| Compound | Case | Functional | Remark | O 1s BE shift (initial state only) vs. mean O BE of the defect-free film [eV] | Change in the atom's initial-state O 1s binding energy on introducing the defect [eV] |
|---|---|---|---|---|---|
| amorphous In-Ga-Zn oxide (In:Ga:Zn = 1:3:6) | O atom (bonded to 2 Ga and 1 Zn; 3.71 Å from the defect) at an O vacancy holding two H (charge +2; as one H on metal and a hydroxyl; the missing O was bonded to 1 Ga and 3 Zn; nearest metals Ga at 1.7 Å, Zn at 2.0 Å, Zn at 2.1 Å, Zn at 2.4 Å and Ga at 3.3 Å) | r2SCAN | not checked against measurements; a learned potential made the glass; includes a lasting rearrangement of the glass; without the cell's charged background, about 0.2 eV higher per unit of positive charge; with the core hole its sign may differ | 0.34 | 0.18 |
| a-InGaZnO (In:Ga:Zn = 1:2:1) | O atom (bonded to 1 In, 1 Ga and 1 Zn; 3.68 Å from the defect) at an O vacancy (charge 0; the missing O was bonded to 1 In and 2 Ga; nearest metals In at 1.6 Å, Ga at 1.7 Å, Ga at 2.1 Å, Ga at 3.5 Å and Ga at 3.7 Å) | r2SCAN | not checked against measurements; a learned potential made the glass; with the core hole its sign may differ | -0.10 | -0.04 |
| InGaZnO4 quenched into the amorphous state at 3 K ps⁻¹ | O atom (bonded to 2 In, 1 Ga and 1 Zn; 2.63 Å from the defect) at an O vacancy (charge +2; the missing O was bonded to 1 In, 1 Ga and 2 Zn; nearest metals Ga at 1.9 Å, In at 2.1 Å, Zn at 2.5 Å, Zn at 2.5 Å and In at 3.7 Å) | r2SCAN | not checked against measurements; a learned potential made the glass; without the cell's charged background, about 0.2 eV higher per unit of positive charge; with the core hole its sign may differ | 0.58 | 0.50 |
| a-GaZnO (Ga:Zn = 1:1) | O atom (bonded to 1 Ga and 3 Zn; 2.97 Å from the defect) at an O vacancy holding one H (charge +1; as H on metal; the missing O was bonded to 1 Ga and 3 Zn; nearest metals Zn at 1.7 Å, Zn at 1.8 Å, Zn at 2.6 Å, Ga at 3.2 Å and Ga at 3.2 Å) | r2SCAN | not checked against measurements; a learned potential made the glass; includes a lasting rearrangement of the glass; without the cell's charged background, about 0.2 eV higher per unit of positive charge; with the core hole its sign may differ | 0.65 | 0.19 |
| a-InGaZnO (In:Ga:Zn = 3:1:1) | O atom (bonded to 2 In and 1 Ga; to 3 In without the defect; 3.32 Å from the defect) at interstitial H (charge -1; as a hydroxyl; nearest metals Ga at 2.3 Å, In at 2.5 Å, In at 2.5 Å, In at 2.8 Å and Ga at 2.9 Å) | r2SCAN | not checked against measurements; a learned potential made the glass; it may ionize in a larger cell; metals trap two of the electrons, and in HSE06 such forms are almost never as stable as charge +1; includes a lasting rearrangement of the glass; without the cell's charged background, about 0.2 eV higher per unit of positive charge; with the core hole its sign may differ | -0.22 | 0.25 |
| a-In2O3 | O atom (bonded to 4 In; 3.79 Å from the defect) at an O vacancy holding two H (charge 0; as two H on metals; the missing O was bonded to 4 In; nearest metals In at 1.8 Å, In at 2.4 Å, In at 2.5 Å, In at 3.1 Å and In at 3.7 Å) | r2SCAN | not checked against measurements; a learned potential made the glass; with the core hole its sign may differ | -0.33 | -0.07 |
| a-InGaZnO (In:Ga:Zn = 5:1:3) | O atom (bonded to 3 In and 1 Ga; 2.84 Å from the defect) at an O vacancy (charge +2; the missing O was bonded to 1 In, 1 Ga and 2 Zn; nearest metals Zn at 2.0 Å, Zn at 2.3 Å, In at 2.6 Å, Ga at 2.9 Å and Ga at 3.2 Å) | r2SCAN | not checked against measurements; a learned potential made the glass; includes a lasting rearrangement of the glass; without the cell's charged background, about 0.2 eV higher per unit of positive charge; with the core hole its sign may differ | -0.09 | -0.50 |
| a-InGaZnO (In:Ga:Zn = 4:2:3) | O atom (bonded to 2 In and 2 Zn; 3.59 Å from the defect) at an O vacancy holding one H (charge +1; as H on metal; the missing O was bonded to 1 In, 1 Ga and 1 Zn; nearest metals Ga at 1.8 Å, In at 2.1 Å, Zn at 2.4 Å, In at 3.2 Å and Zn at 3.3 Å) | r2SCAN | not checked against measurements; a learned potential made the glass; without the cell's charged background, about 0.2 eV higher per unit of positive charge; with the core hole its sign may differ | 0.24 | 0.19 |